DFT results

With r2SCAN, we obtain for wurtzite ZnO with 66.7% Mg on the cation sublattice ((0001) film at -3% biaxial strain, one quasi-random Mg32Zn16O48 cell, single domain) (remark: not checked against measurements) an e33 of 1.10 C/m2, an e31 of -0.73 C/m2, an e15 of -0.59 C/m2 and an e31,f of -1.21 C/m2. With r2SCAN+rVV10, we obtain for wurtzite Al0.67Sc0.33N with 16.7% La on the cation sublattice ((0001) film at +2% biaxial strain, one quasi-random Al24Sc16La8N48 cell, single domain) (remark: not checked against measurements) an e33 of 2.46 C/m2, an e31 of -0.62 C/m2, an e15 of -0.35 C/m2 and an e31,f of -2.15 C/m2. Calculations on the polar Pca2₁ phase of ZrO2 with 12.5 cat.% Gd and 12.5 cat.% Ta (stress-free, one quasi-random Zr24Gd4Ta4O64 cell, single domain, axis 1 the long one and 3 along the polarization as counted from fluorite) with r2SCAN (remark: not checked against measurements) yield an e33 of -2.22 C/m2, an e31 of -3.00 C/m2, an e32 of -2.32 C/m2, an e15 of -0.44 C/m2 and an e24 of 0.75 C/m2. With r2SCAN, we obtain for wurtzite GaN with 33.3% Sc on the cation sublattice ((0001) film at -3% biaxial strain, one quasi-random Ga32Sc16N48 cell, single domain) (remark: not checked against measurements) an e33 of 0.73 C/m2, an e31 of -0.64 C/m2, an e15 of -0.44 C/m2 and an e31,f of -0.95 C/m2. With LDA, we obtain for wurtzite-type AlN with calcium substituted on 16.7% and hafnium on 16.7% of the cation sites ((0001) film at -2% biaxial strain, one quasi-random Al32Ca8Hf8N48 cell, single domain) (remark: not checked against measurements) an e33 of 1.47 C/m2, an e31 of -0.85 C/m2, an e15 of -0.51 C/m2 and an e31,f of -1.58 C/m2. Calculations on wurtzite-type GaN with strontium substituted on 8.33% and titanium on 8.33% of the cation sites (stress-free, one quasi-random Ga40Sr4Ti4N48 cell, single domain) with PBEsol (remark: not checked against measurements) yield an e33 of 0.84 C/m2, an e31 of -0.34 C/m2, an e15 of -0.30 C/m2 and an e31,f of -0.63 C/m2. Calculations on HfO2 (polar orthorhombic Pca2₁) doped with Gd on 6.25% of the cation sublattice and charge-balanced by vacancies on 1.56% of O sites ((111) film at -3% biaxial strain, one quasi-random Hf30Gd2O63 cell, single domain, axis 1 the long one and 3 along the polarization as counted from fluorite) with PBEsol (remark: not checked against measurements) yield an e33 of -1.95 C/m2, an e31 of -0.80 C/m2, an e32 of -1.59 C/m2, an e15 of -0.07 C/m2 and an e24 of 0.83 C/m2. Calculations on wurtzite Al0.83Sc0.17N with La on 4.17% of the cation sites (stress-free, one quasi-random Al38Sc8La2N48 cell, single domain) with LDA (remark: not checked against measurements) yield an e33 of 2.01 C/m2, an e31 of -0.71 C/m2, an e15 of -0.42 C/m2 and an e31,f of -1.67 C/m2. With LDA, we obtain for wurtzite ZnO with Se on 4.17% of the anion sites (stress-free, Zn48O46Se2 cell, single domain) (remark: not checked against measurements) an e33 of 1.31 C/m2, an e31 of -0.63 C/m2, an e15 of -0.51 C/m2 and an e31,f of -1.29 C/m2. With r2SCAN+rVV10, we obtain for wurtzite AlN with Zn on 16.7% of the cation sites and Zr on 16.7% of the cation sites (stress-free, one quasi-random Al32Zn8Zr8N48 cell, single domain) (remark: not checked against measurements) an e33 of 2.09 C/m2, an e31 of -0.68 C/m2, an e15 of -0.33 C/m2 and an e31,f of -1.65 C/m2. With r2SCAN+rVV10, we obtain for polar orthorhombic (Pca21) ZrO2 with uncompensated vacancies on 1.56% of the O sites ((001) film at 0% biaxial strain, Zr32O63 cell, single domain, axis 1 the long one and 3 along the polarization as counted from fluorite) (remark: not checked against measurements) an e33 of -1.85 C/m2, an e31 of -1.58 C/m2, an e32 of -1.89 C/m2, an e15 of -0.24 C/m2 and an e24 of 0.72 C/m2. With PBEsol, we obtain for wurtzite Al0.67Sc0.33N with 8.33% La on the cation sublattice ((0001) film at +1% biaxial strain, one quasi-random Al28Sc16La4N48 cell, single domain) (remark: not checked against measurements) an e33 of 2.81 C/m2, an e31 of -0.65 C/m2, an e15 of -0.36 C/m2 and an e31,f of -2.56 C/m2. With r2SCAN, we obtain for HfO2 (polar orthorhombic Pca2₁) doped with La on 6.25% of the cation sublattice and charge-balanced by vacancies on 1.56% of O sites ((001) film at -2% biaxial strain, one quasi-random Hf30La2O63 cell, single domain, axis 1 the long one and 3 along the polarization as counted from fluorite) (remark: not checked against measurements) an e33 of -0.73 C/m2, an e31 of -1.10 C/m2, an e32 of -1.54 C/m2, an e15 of -0.10 C/m2 and an e24 of 0.73 C/m2. With PBEsol, we obtain for wurtzite GaN with 4.17% Nd on the cation sublattice (stress-free, one quasi-random Ga46Nd2N48 cell, single domain) (remark: not checked against measurements) an e33 of 0.82 C/m2, an e31 of -0.44 C/m2, an e15 of -0.32 C/m2 and an e31,f of -0.67 C/m2. Calculations on lanthanum- and germanium-doped Pca2_1 ZrO2 with the two dopants on 6.25% and 3.12% of the cation sites respectively and 1.56% of the O sites vacant for charge compensation (stress-free, one quasi-random Zr29La2GeO63 cell, single domain, axis 1 the long one and 3 along the polarization as counted from fluorite) with LDA (remark: not checked against measurements) yield an e33 of -1.27 C/m2, an e31 of -0.38 C/m2, an e32 of -1.15 C/m2, an e15 of 0.35 C/m2 and an e24 of 0.67 C/m2. Calculations on polar orthorhombic (Pca21) ZrO2 with S on 3.12% of the anion sites (stress-free, Zr32O62S2 cell, single domain, axis 1 the long one and 3 along the polarization as counted from fluorite) with r2SCAN+rVV10 (remark: not checked against measurements) yield an e33 of -1.74 C/m2, an e31 of -1.47 C/m2, an e32 of -1.95 C/m2, an e15 of -0.23 C/m2 and an e24 of 0.70 C/m2.